DFT results

## SiO₂ in the α-cristobalite phase with 4.9 F atoms per nm² on its (101) facet, recoil ejection of SiF from the surface, kick 50° from the outward normal at a random open azimuth to the group SiF as a whole, which has 3 Si-O bonds to the surface and whose Si lies 1.45 Å below the highest atom, 1.63 nm² cell at 0 K
HSE06 on r²SCAN geometries results
remark: not checked against measurements
ΔE for removal of neutral SiF to infinity (all atoms frozen): 16.02 eV

## initially bare Si(100), with buckled dimers (p(2×2)), then modified (added H: 3.4 per nm²), recoil ejection of H from the surface, kick along the outward normal to the H atom, which has 1 H-Si bond to the surface and is outermost, 1.18 nm² cell at 0 K
PBEsol on r²SCAN geometries results
remark: the same calculation in r2SCAN missed its lab check on differences between elements' cohesive energies
energy required to fully detach neutral H without re-optimisation of any atomic positions: 3.49 eV

## rearranged form of amorphous HfO2 with F, then modified (O replaced by 2 F: 3.3 per nm²), recoil ejection of HfF from the surface, center-of-mass impulse on HfF along the outward normal, with its Hf atom 1.82 Å below the highest atom and 6 Hf-F bonds to the substrate, cell area 1.19 nm², T = 0 K
RPBE on r²SCAN geometries results
remark: not checked against measurements; a learned potential made the glass
ΔE for removal of neutral HfF to infinity (all atoms frozen): 19.49 eV

## (100) germanium substrate, originally bare with buckled dimers in a p(2×2) pattern, that has taken up 0.8 × 10¹⁴ O atoms cm⁻², recoil ejection of GeO from the surface, kick along the outward normal to the group GeO as a whole with ligands that it shared with its neighbours, which has 2 Ge-Ge and 1 O-Ge bonds to the surface and whose Ge lies 0.07 Å below the highest atom, 1.28 nm² cell at 0 K
PBEsol on r²SCAN geometries results
remark: the same calculation in r2SCAN missed its lab check on differences between elements' cohesive energies
ΔE for removal of neutral GeO to infinity (all atoms frozen): 4.20 eV

## Mo(110), with half a layer of O in threefold hollows (2×1), then modified (added F: 7.2 per nm²), recoil ejection of F from the surface, 1.12 nm² slab at 0 K, F launched along the outward normal from 0.02 Å below the top atom, 3 bonds to substrate Mo
r²SCAN+rVV10 on r²SCAN geometries results
remark: the same calculation in r2SCAN missed its lab check on differences between elements' cohesive energies
energy required to fully detach neutral F without re-optimisation of any atomic positions: 4.99 eV

## surface obtained by adding 6.1 S atoms per nm² to bare Cu(111), recoil ejection of S from the surface, momentum imparted along the outward normal to the topmost atom, S, held to the surface by 3 S-Cu bonds, 0.66 nm² surface cell at 0 K
RPBE on r²SCAN geometries results
remark: the same calculation in r2SCAN missed its lab check on differences between elements' cohesive energies
energy required to fully detach neutral S without re-optimisation of any atomic positions: 3.65 eV